Calculated properties

ZnCo2O4 [I4_1/amd, #141] / DFT (PBEsol) / lattice constant a 5.688 Å / lattice constant c 8.043 Å
BaIn3Bi [I4mm] / DFT (PBEsol) / lattice constant a 4.880 Å / lattice constant c 13.40 Å / density 7.190 g/cm³ / mean distance to the nearest neighbour 3.106 Å / shortest distance between two atoms 2.931 Å
TaMo [P4/nmm, #129] / r2SCAN meta-GGA / lattice constant a 3.209 Å / lattice constant c 12.96 Å / density 13.79 g/cm³ / mean distance to the nearest neighbour 2.752 Å / shortest distance between two atoms 2.711 Å
Cr3MnGa2 [P4mm, #99] / r2SCAN meta-GGA / lattice constant a 2.913 Å / lattice constant c 8.506 Å
Zr2NiAl8 [P4/mmm, #123] / r2SCAN meta-GGA / lattice constant a 4.096 Å / lattice constant c 10.77 Å
W4Mo2C3 [Cm] / r2SCAN meta-GGA / lattice constant a 5.229 Å / lattice constant b 9.038 Å / lattice constant c 4.744 Å
Y2In5Sn [Pbam, #55] / r2SCAN meta-GGA / lattice constant a 6.637 Å / lattice constant b 13.07 Å / lattice constant c 4.596 Å
In4SnSe8 [R3m], Br substituting for Se (next to 3 In), 1 in 16 / r2SCAN meta-GGA / lattice constant a 8.028 Å / lattice constant c 19.42 Å / mean distance from the doped site to its 3 nearest neighbours 2.892 Å / change in volume per atom 1.407 %
ScCuIn [P63/mmc] / r2SCAN meta-GGA / lattice constant a 4.499 Å / lattice constant c 6.399 Å
Ag2ZnSiO4 [Pc, #7], beryllium substitutional on zinc, 1 out of 4 / HSE06 hybrid DFT / lattice constant a 5.384 Å / lattice constant b 5.427 Å / lattice constant c 8.755 Å / mean distance from the doped site to its 4 nearest neighbours 1.668 Å / change in volume per atom -3.896 %
TiCuB [Cmcm, #63], carbon substitutional on boron, 1 out of 10 / r2SCAN meta-GGA / lattice constant a 3.263 Å / lattice constant b 13.21 Å / lattice constant c 2.979 Å / mean distance from the doped site to its 2 nearest neighbours 1.663 Å / change in volume per atom -0.822 %
Y2InP [R-3m, #166] / r2SCAN meta-GGA / lattice constant a 3.918 Å / lattice constant c 23.76 Å
ScRhGe [Pnma, #62], titanium substitutional on scandium, 1 out of 8 / r2SCAN meta-GGA / lattice constant a 6.505 Å / lattice constant b 4.089 Å / lattice constant c 7.412 Å / mean distance from the doped site to its 16 nearest neighbours 3.075 Å / change in volume per atom -1.245 %
NiBiF5 [C2/c] / r2SCAN meta-GGA (remark: not the ground state) / lattice constant a 9.156 Å / lattice constant b 6.632 Å / lattice constant c 7.716 Å
Mg2Rh3In [P4/mmm, #123] / r2SCAN meta-GGA / lattice constant a 3.140 Å / lattice constant c 9.335 Å
Cu3Au-type Pt3In, titanium substitutional on indium, 1 out of 8 / r2SCAN meta-GGA / lattice constant a 4.002 Å / mean distance from the doped site to its 12 nearest neighbours 2.771 Å / change in volume per atom -0.904 %